According to HSE06, NaAcPb₂S₄ (sodium actinium lead sulfide) (Cmme, orthorhombic) has a computed VBM–CBM gap of 1.90 eV.